{"formula": "Al2AsP", "sg": "Pmn21, orthorhombic", "xc": "GGA-PBEsol", "cell parameter a [Å]": 3.934, "lattice constant b [Å]": 6.814, "cell length c [Å]": 6.458, "volumetric mass density [g cm⁻³]": 3.067, "mean distance to the closest neighbouring atom [Å]": 2.391, "shortest Al–neighbor distance in the first coordination shell [Å]": 2.369}
{"formula": "AlIn4Sr5", "sg": "P4/mmm, tetragonal", "xc": "GGA-PBEsol", "elastic tensor component C33 [GPa]": 45.26, "elastic tensor component C44 [GPa]": 33.29}